Simulation summary

zinc-blende GaAs (space group F-43m), B on Ga's site next to a vacancy of As, charge 0, spin 1/2, about Cs symmetry, nucleus: As with 4 Ga at 2.45 to 2.46 Å, 5.87 Å from the atom with the most spin; r²SCAN on HSE06 geometries (remark: this charge is never the stable one; the isotropic part lacks core polarization; in a test radical the isotropic part was over 25% off the all-electron value); Fermi contact hyperfine constant of ⁷⁵As: 76.7 MHz; b(⁷⁵As) (anisotropic hf term, A∥ = a + 2b): 6.57 MHz